Simulation summary

triclinic RbScGeBr3Cl3 (#1) by r²SCAN => average distance between Br and its 2 nearest neighbours 2.726 Å
monoclinic barium tin sulfide (Ba2SnS4) (#11) by PBEsol => average electron effective mass 0.43 m_0
GaAl3N3As (P3m1), -0.8% biaxial strain in the (0001) plane by r²SCAN => cell parameter a 3.285 Å, ρ 4.270 g cm⁻³, mean nearest-neighbour (NN) spacing 1.970 Å, smallest first-neighbour distance of nitrogen 1.891 Å, longest N bond length in the first coordination shell 1.990 Å
cubic Y2CuAl intermetallic (#225) by PBEsol => formation enthalpy -0.29 eV/atom